First-principles data

freely suspended single-layer graphene, recoil ejection of C from the surface, cell 3.91 nm², 0 K, top C atom (the highest in the slab, 3 C-C bonds to the surface) recoiling with 22.07 eV at 25° from the outward normal, azimuth random and open, single trajectory by r²SCAN molecular dynamics => sphere-integrated magnetic moment on the C after 35.94 fs 1.00 μ_B, sphere-integrated magnetic moment on the C after 44.63 fs 1.03 μ_B